Simulation summary

4H-SiC (P63mc), F on C's site next to Sc on Si's site, 4H polytype, charge -1, spin 1/2, on the hexagonal site of Si and the quasi-cubic site of C, about Cs symmetry by DD-PBE0 on HSE06 geometries → total net spin on carbon atoms 0.21 electrons, total net spin on fluorine atoms 0.05 electrons, total net spin on scandium atoms 0.21 electrons, total net spin on silicon atoms 0.53 electrons